DFT results

When Ti(CH3)Cl on a C54 TiSi2(131) surface terminated by both Si and Ti atoms (indexed with a < b < c) is calculated with rev-vdW-DF2, the Ti–Cl bond length in the adsorbate is 2.37 angstrom.